DFT results

According to DFT-r2SCAN, SnCu₂S₃ (space group Cc) has a theoretical E_g (with SOC) of 0.00 eV.

At the r²SCAN+rVV10 with HSE06 band edges level, a F substitutional on Te in PdBaTe (space group I4₁md) shows a number of unpaired electrons per defect of charge +1 of 0.00 and a number of unpaired electrons per defect of charge 0 of 1.

According to DFT-r2SCAN, the (010) surface of bridgmanite (MgSiO3) (space group Pnma) (ending in MgO over O, from the bulk band edges) has an ionisation energy of 5.71 eV.

According to r²SCAN with HSE06 band edges, a S vacancy in olivine-type SnMg₂S₄ (crystallographic site 8d, x/a = 0.17, y/b = 0.5, z/c = 0.24) (remark: further charges may be stable) has a zero-phonon line energy E_ZPL for capture of an electron by the defect with charge +2 of 2.13 eV, a reorganization energy for electron capture by the q = +2 defect of 1.35 eV, a mean energy of the phonons coupled to electron capture by a center of charge +2 of 20 meV, a classical barrier for nonradiative electron capture in the +2 charge state of 0.11 eV, a photoluminescence peak energy for radiative recombination of a conduction-band electron with the defect in charge state +2 of 0.78 eV and an emission FWHM at 300 K for electron capture in charge state +2 of 0.64 eV.

According to DFT-r2SCAN, the (101̄0) face of Al₃Ba₁₀Ge₇ (space group P6₃/mcm) (2 Ge termination above 2 Ba) has an out-of-plane displacement of outer germanium atoms (positive away from the slab centre) of -0.29 Å.

According to r²SCAN+rVV10, a random solid solution of CdₓMg₁₋ₓSe (x = 0.629) (space group F4̄3m) has a volume of 27.5 Å³ per atom.

According to r²SCAN with HSE06 band edges, an O vacancy in SrTeO₄ (space group Pbcn) (crystallographic site 8d, x/a = 0.21, y/b = 0.33, z/c = 0.13) (remark: further charges may be stable) has an emission FWHM at 300 K for electron capture in charge state +1 of 0.73 eV.

According to DFT-r2SCAN, the (100) face of CoSi₃P₃ (space group P2₁) (a half layer of Si termination above 2 P, Si and Si and, on the other side, a half layer of Si termination above P) has a surface energy γ̄ (mean of top and bottom surfaces) of 1.48 J/m² and a mean surface stress (f_xx + f_yy)/2 (tension positive) of 0.7 N/m.

According to DFT-HSE06, the (001) surface of K2BeF4 (space group Pnma) (ending in K over 2 F, from the bulk band edges) has an ionisation energy of 8.39 eV.

According to DFT-r2SCAN, a N substitutional on O neighboring a Si substitutional on Zr in m-ZrO₂ (remark: N_O–Si_Zr(+4) has rearranged away from the named sites) has a trap level E_t − E_v (+4/+3) of 0.51 eV.

At the DFT-r2SCAN level, the (110) face of Ir₄LaB₄ (space group P4₂/n) (a half layer of La termination above B) shows an out-of-plane displacement of outer lanthanum atoms (positive away from the slab centre) of -0.21 Å.

According to r²SCAN with HSE06 band edges, a C substitutional on O in La₂Si₂O₇ (space group P1) (1a site at (0.56, 0.63, 0.11)) has a number of unpaired electrons per defect of charge +4 of 0.00, a number of unpaired electrons per defect of charge +2 of 0.00, a number of unpaired electrons per defect of charge +1 of 1, a number of unpaired electrons per defect of charge 0 of 0.00, a number of unpaired electrons per defect of charge -1 of 1 and a number of unpaired electrons per defect of charge -2 of 0.00.

According to DFT-r2SCAN, the (001) face of Cu₂USi₂ (space group I4/mmm) (Si termination above U) has a vacuum work function of 4.66 eV.

According to DFT-r2SCAN, the (021) face of Fe₂SrOS₂ (space group Pmmn) (S termination above FeO, S and Fe) has an out-of-plane displacement of outer sulfur atoms (positive away from the slab centre) of -0.02 Å.

At the r²SCAN+rVV10 level, the (011) face of InMgYTe₃ (space group Cmcm) (Mg termination above Te) shows a surface energy of 0.43 J/m².

According to r²SCAN+U+rVV10, VLiCl₄ (space group P1̄) has an energy above the ground-state hull of 10 meV/atom and a mass density of 2.65 g/cm3.